double perovskite Sr2CaUO6 was studied in r2SCAN, where its magnitude of the Ca quadrupole coupling constant equals 0.741 MHz, its frequency of the uppermost Ca NQR line equals 0.146 MHz, its V_zz(U) equals 11.1 ×10²¹ V/m² and its η_Q(U) equals 0.49.
cubic TaCoIrCu (space group No. 216) was studied in r2SCAN, where its Ta-5d N(E_F) per eV per Ta atom equals 0.36, its Co-3d N(E_F) per eV per Co atom equals 0.45, its Ir-5d N(E_F) per eV per Ir atom equals 0.27 and its Cu-3d N(E_F) per eV per Cu atom equals 0.15.